DFT results

TaW (space group #65) was studied in r²SCAN, where its density of states within about 0.2 eV of the Fermi level equals 0.725 states/eV per atom and its mean Fermi velocity equals 6.557 10⁵ m/s.
RbC₈ (space group #191) was studied in LDA, where its density of states within about 0.2 eV of the Fermi level equals 0.239 states/eV per atom.
Within BLYP, the (010) FePdNi surface (space group #44) (t_film = 3.5 Å) is found to have a density of states within about 0.2 eV of the Fermi level of 1.241 states/eV per atom, a spin polarisation near the Fermi level of -76.32 % and a largest spin moment on one atom of 3.134 μB.
Within LDA, the (111) AuCu3-type LaSn₃ surface (t_film = 13.7 Å) (remark: doubtful) is found to have a density of states within about 0.2 eV of the Fermi level of 0.555 states/eV per atom.